DFT results

We ran r²SCAN+rVV10 on a (010) slab of orthorhombic Fr$_{4}$RbBr$_{5}$ [Immm] (10.9 Å film) and found that its ionization potential is 5.9 eV.

When a sheet of LiCrBr4 [P2/m] (1 layer) is calculated with hybrid DFT (HSE06), the ionization potential is 7.3 eV.

We ran DFT-LDA on the (010) surface of HfO2 [C2/m] (11.8 Å film) and found that its ionization potential is 6.9 eV.

We ran MS1 on a sheet of Hf4ZrSe8Te2 and found that its ionization potential is 5.1 eV.

We ran hybrid DFT (HSE06) on a (100) slab of tetragonal Fr$_{2}$HgF$_{2}$Cl$_{2}$ [I4/mmm] (5.0 Å film) and found that its ionization potential is 6.7 eV.

We ran vdW-DF-cx on the (010) surface of Pb4SnS3Se2 [Cm] (6.3 Å film) and found that its ionization potential is 4.5 eV.

When an atomically thin sheet of rhombohedral YI$_{3}$ [R$\bar{3}$] (1 layer) is calculated with HSE06+D3, the ionization potential is 7.3 eV.

When a (100) slab of tetragonal ordered Rb$_{0.8}$K$_{0.2}$F [I4/mmm] (3.9 Å film) is calculated with DFT (PBEsol), the ionization potential is 5.7 eV.

When a (010) slab of monoclinic Tl$_{2}$ZrSe$_{3}$ [P2$_{1}$/m] (8.0 Å film) is calculated with DFT (PBEsol), the ionization potential is 5.4 eV.

When the (11-20) surface of AgInTe2 [P3m1] (9.1 Å film) is calculated with DFT (r2SCAN), the ionization potential is 5.3 eV.

When a (001) slab of triclinic ZnVO$_{3}$ [P$\bar{1}$] (10.0 Å film) is calculated with hybrid DFT (HSE06), the ionization potential is 6.8 eV.

We ran hybrid DFT (HSE06) on a (110) slab of monoclinic Sc$_{4}$TiO$_{4}$Se$_{4}$ [C2/m] (10.1 Å film) and found that its ionization potential is 6.1 eV.

We ran DFT (PBEsol) on a (100) slab of orthorhombic Sr$_{2}$BeP$_{2}$ [Cmc2$_{1}$] (7.9 Å film) and found that its ionization potential is 3.8 eV.

We ran DFT (PBEsol) on the (100) surface of Ag3AsS4 [Pmn21] (3.9 Å film) and found that its ionization potential is 5.5 eV.

We ran hybrid DFT (HSE06) on a (100) slab of tetragonal In$_{2}$AlPAs$_{2}$ [I$\bar{4}$m2] (4.2 Å film) and found that its ionization potential is 5.7 eV.

When the (100) surface of BeCN2 [I-4m2] (5.9 Å film) is calculated with DFT (r2SCAN), the ionization potential is 6.3 eV.

We ran HISS+SOC on a (100) slab of orthorhombic BaCaSi [Pnma] (16.9 Å film) and found that its ionization potential is 3.9 eV.

When a (101) slab of tetragonal Rb$_{2}$TiCl$_{4}$Br$_{2}$ [I4/mmm] (11.7 Å film) is calculated with r²SCAN+D3(BJ), the ionization potential is 6.6 eV.

When the (11-20) surface of RbLaSe2 [R-3m] (8.8 Å film) is calculated with r²SCAN+D3(BJ), the ionization potential is 4.5 eV.

We ran DFT (r2SCAN) on a (010) film of SrYAuSe3 (about 8 Å thick (on the ordered crystal's own axes), with S for the outermost Se) and found that its ionization potential is 5.7 eV.

We ran DFT-LDA on the (110) surface of GeSi3 [I-42d] (7.8 Å film, hydrogen-capped) and found that its ionization potential is 4.8 eV.

We ran revTPSS on a (100) slab of triclinic Ca$_{2}$CrN$_{3}$ [P$\bar{1}$] (14.1 Å film) and found that its ionization potential is 2.4 eV.

When a (010) slab of monoclinic ordered Sc$_{0.2}$In$_{0.8}$N [Cm] (3.5 Å film) is calculated with optB88-vdW, the ionization potential is 4.7 eV.

When an atomically thin sheet of hexagonal KPb$_{2}$C$_{2}$O$_{6}$F [P6$_{3}$/mmc] (2 layers) is calculated with r²SCAN+rVV10, the ionization potential is 5.5 eV.

When the (100) surface of TaVO5 [P4/n] (6.8 Å film) is calculated with WC, the ionization potential is 7.5 eV.

When a thin (110)-oriented layer of CuGaTe$_{2}$ (about 8 Å thick, with Se for the outermost Te) is calculated with DFT (PBEsol), the ionization potential is 4.9 eV.

We ran DFT-LDA on an atomically thin sheet of monoclinic Tl$_{5}$InS$_{4}$ [C2/m] (2 layers) and found that its ionization potential is 4.8 eV.

When the (001) surface of θ-Al2O3 [C2/m] (10.9 Å film) is calculated with revTPSS, the ionization potential is 6.6 eV.

When a thin (111)-oriented layer of Cs$_{2}$MnBr$_{6}$ (about 12 Å thick (on the ordered crystal's own axes), with K for the outermost Cs) is calculated with DFT (PBEsol), the ionization potential is 6.2 eV.

When Se$_{\mathrm{Te}}$ in a sheet of Li$_{2}$TeI$_{6}$ (1 in 7) is calculated with hybrid DFT (HSE06), the ionization potential is 6.9 eV.

When a (001) slab of tetragonal LaVO$_{4}$ [I4$_{1}$/a] (14.8 Å film) is calculated with DFT-LDA, the ionization potential is 7.0 eV.

We ran DFT (PBEsol) on a (010) slab of orthorhombic KTl$_{2}$Br$_{3}$ [Immm] (13.1 Å film) and found that its ionization potential is 5.3 eV.